Computed values

formula  case  theory  remark  Hf 4f XPS chemical shift from the mean line inside the monoclinic HfO₂ layer of the defect-free stack [eV]
(001)-oriented monoclinic HfO₂ on amorphous SiO₂  Hf atom (bonded to 7 O at 2.00 to 2.80 Å; 4.0 Å from the defect's centre; 1.5 Å into the monoclinic HfO2 from the interface) at an O vacancy with added N (charge +3; 0.6 Å into the amorphous SiO2 from the interface) in a stack  HSE06 ΔSCF  atoms' shifts narrowly missed their lab check; one small model of the interface; includes a wider rearrangement of the stack; atoms move off their sites; the atoms were relaxed in a higher electronic state; the frozen core made Hf's shifts 21% too large in test molecules  1.23